- a-Se0.63Ge0.32S0.05: r²SCAN with HSE06's shift (remark: a learned potential made the glass; this method failed a lab check: Tauc gap, between like materials) calculated E_g (Tauc) 1.45 eV
- a-Al0.35Si0.27La0.2Ta0.18O1.81: r2SCAN (remark: a learned potential made the glass) energy of formation per atom -3.17 eV/atom
- a-Se0.45Ga0.28As0.22Sb0.05: r²SCAN+rVV10 (remark: a learned potential made the glass) dens. 4.873 g cm⁻³, Young's modulus 34.9 GPa, average CN 3.13, avg. bond length 2.480 Å, ΔE_form -0.371 eV/atom
- a-Zn0.5Ge0.25W0.2Si0.05O1.7: r²SCAN with HSE06's shift (remark: a learned potential made the glass) calculated E_g (Tauc) 4.24 eV, optical constant n at 633 nm 1.870